Computed values

formula  space group  case  functional  work of adhesion to Cu(111) by r2SCAN [J/m²]  wetting ratio with Cu(111) by r2SCAN
Mg2Ir5SiB2  P4/mbm, no. 127  -  r²SCAN  2.82  0.898
Sc6Os7Al16  Fm-3m, no. 225  partner: Cu(111), face: (1 1 0)  r²SCAN  2.81  0.896